First-principles data

[r2SCAN meta-GGA] Co₂₄Pt₅ (I4̄3m), species: B: energy released by reaction with elemental solid B = 0.57 eV per B atom, first-step mass gain due to B uptake = 4.1 %